Computed values

formula; space group; method; remark; result
ordered Zn₀.₆Hg₀.₄S₀.₂Te₀.₈; R3m, No. 160; AM05; doubtful: it includes the strain energy of another functional's geometry; formation energy from the elements -0.26 eV/atom
Cs₂PdS₂; Cmc2₁, No. 36; DFT-HSE06; -; "a-axis length 3.706 Å; lattice parameter b 12.72 Å; c 12.84 Å; density 4.787 g/cm^3; average nearest-neighbor distance ⟨dNN⟩ 2.827 Å; distance from sulfur to the closest atom in its first coordination shell 2.391 Å"